Simulation summary

| Formula | Theory | Remark | Result |
|---|---|---|---|
| Bi2TeO6(010) deposited on Ga2AsP(001) [zincblende (100)] | r²SCAN+rVV10 with HSE06 band edges | - | valence offset (film less substrate) -1.21 eV; conduction offset (film less substrate) 0.00 eV |
| Pnma SrCaGe(001) on C2/c Nb2O5(100) | r²SCAN+rVV10 with HSE06 band edges | - | valence offset (film less substrate) 3.63 eV; conduction offset (film less substrate) 0.38 eV |
| ferroelectric orthorhombic HfO2(110) deposited on Sc2O3(110) | r²SCAN+rVV10 with HSE06 band edges | - | valence offset (film less substrate) 0.35 eV; conduction offset (film less substrate) 0.70 eV |
| AlGaN2(100) [wurtzite (11-20)] deposited on GaP(110) | r²SCAN+rVV10 with HSE06 band edges | - | valence offset (film less substrate) -1.57 eV; conduction offset (film less substrate) 0.61 eV |
| cubic CdSe(100) deposited on CuAlTe2(001), lattice match 2 | DFT-HSE06 | not checked against measurements | valence offset (film less substrate) -1.18 eV; conduction offset (film less substrate) -1.90 eV |
| Cmc21 SrBi2Ta2O9(100) on I-42d MgGeP2(001) | r²SCAN+rVV10 with HSE06 band edges | - | valence offset (film less substrate) -2.11 eV; conduction offset (film less substrate) -0.46 eV |
| BaO(100) deposited on SrHfO3(010) | r²SCAN+rVV10 with HSE06 band edges | - | valence offset (film less substrate) 0.50 eV; conduction offset (film less substrate) -2.02 eV |
| La2O2S(01-11) deposited on Bi2Al4O9(001) | r²SCAN+rVV10 with HSE06 band edges | - | valence offset (film less substrate) 0.47 eV; conduction offset (film less substrate) 0.70 eV |
| La2Si2O7(011) deposited on SrTa2O6(100) | r²SCAN+rVV10 with HSE06 band edges | - | valence offset (film less substrate) 0.57 eV; conduction offset (film less substrate) 2.72 eV |
| LaCuOSe(102) deposited on AlAs(110) | r²SCAN+rVV10 with HSE06 band edges | - | valence offset (film less substrate) -0.04 eV; conduction offset (film less substrate) 0.61 eV |
| SrMoO4(001) deposited on cubic ZnS(100) | r²SCAN+rVV10 with HSE06 band edges | - | valence offset (film less substrate) -2.92 eV; conduction offset (film less substrate) -1.15 eV |
| CdO(100) deposited on MgF2(100) | r²SCAN+rVV10 with HSE06 band edges | - | valence offset (film less substrate) 4.31 eV; conduction offset (film less substrate) -4.44 eV |
| KAuO2(011) deposited on NiF2(110) | r²SCAN+rVV10 with HSE06 band edges | - | valence offset (film less substrate) 1.15 eV; conduction offset (film less substrate) -1.94 eV |
| BaZnOS(110) deposited on ScVO4(100) | r²SCAN+rVV10 with HSE06 band edges | - | valence offset (film less substrate) 2.68 eV; conduction offset (film less substrate) 1.92 eV |
| Ca2Sn(001) deposited on MgTiO3(01-12) | r²SCAN+rVV10 with HSE06 band edges | - | valence offset (film less substrate) 4.78 eV; conduction offset (film less substrate) -0.11 eV |
| trigonal SiO2(01-11) deposited on AgTaF6(102) | r²SCAN+rVV10 with HSE06 band edges | - | valence offset (film less substrate) -1.78 eV; conduction offset (film less substrate) 0.88 eV |
| cubic ZnS(110) deposited on InTaO4(110) | r²SCAN+rVV10 with HSE06 band edges | - | valence offset (film less substrate) 1.92 eV; conduction offset (film less substrate) -0.04 eV |
| InGaZnO4(11-20) deposited on GeSe(100) | r²SCAN+rVV10 with HSE06 band edges | - | valence offset (film less substrate) -2.38 eV; conduction offset (film less substrate) -0.73 eV |
| InGa3N4(010) [wurtzite (11-20)] deposited on MgBe2N2(0001) | r²SCAN+rVV10 with HSE06 band edges | - | valence offset (film less substrate) 0.01 eV; conduction offset (film less substrate) -3.23 eV |
| AgInTe2(001) deposited on SiGe(110) | r²SCAN+rVV10 with HSE06 band edges | - | valence offset (film less substrate) -0.14 eV; conduction offset (film less substrate) -0.36 eV |
| BiTaO4(110) deposited on BAs(110) | r²SCAN+rVV10 with HSE06 band edges | - | valence offset (film less substrate) -3.51 eV; conduction offset (film less substrate) -1.05 eV |
| Ag2ZnSnS4(103) deposited on TiS3(101) | r²SCAN+rVV10 with HSE06 band edges | - | valence offset (film less substrate) 0.03 eV; conduction offset (film less substrate) 0.27 eV |
| ScVO4(101) deposited on InGaP2(112) [zincblende (110)] | r²SCAN+rVV10 with HSE06 band edges | - | valence offset (film less substrate) -3.08 eV; conduction offset (film less substrate) -0.72 eV |
| ZnCr2O4(111) deposited on InGaO3(0001) | r²SCAN+rVV10 with HSE06 band edges | - | valence offset (film less substrate) 2.23 eV; conduction offset (film less substrate) 3.19 eV |
| Pmc21 InGaN2(100) [wurtzite (11-20)] on Fdd2 Au2O3(010) | r²SCAN+rVV10 with HSE06 band edges | - | valence offset (film less substrate) 0.03 eV; conduction offset (film less substrate) -0.88 eV |
| Zr3GeO8(001) deposited on Ba2HfS4(001) | r²SCAN+rVV10 with HSE06 band edges | - | valence offset (film less substrate) -2.31 eV; conduction offset (film less substrate) 1.78 eV |
| RbLaSe2(0001) deposited on SiO2(101) (P4_12_12) | r²SCAN+rVV10 with HSE06 band edges | - | valence offset (film less substrate) 4.81 eV; conduction offset (film less substrate) 0.13 eV |
| CaIn2P2(0001) deposited on SrMg2As2(0001) | r²SCAN+rVV10 with HSE06 band edges | - | valence offset (film less substrate) 0.99 eV; conduction offset (film less substrate) 0.28 eV |
| LiI(100) deposited on SiGe(110) | r²SCAN+rVV10 with HSE06 band edges | - | valence offset (film less substrate) -2.05 eV; conduction offset (film less substrate) 1.91 eV |
| LuPO4(100) deposited on MgF2(110) | r²SCAN+rVV10 with HSE06 band edges | - | valence offset (film less substrate) 1.47 eV; conduction offset (film less substrate) 0.13 eV |
| Cu3TaSe4(100) deposited on Ba2OTe(001) | r²SCAN+rVV10 with HSE06 band edges | - | valence offset (film less substrate) -0.30 eV; conduction offset (film less substrate) -0.32 eV |
| LaYO3(100) deposited on PbS(110) | r²SCAN+rVV10 with HSE06 band edges | - | valence offset (film less substrate) -2.54 eV |